CaPbTe<sub>2</sub> [R-3m] / an optimally tuned hybrid (PBE-based, with a spin-orbit correction) / calculated E<sub>g</sub>^dir − E<sub>g</sub> (optimally tuned hybrid): 0.00 eV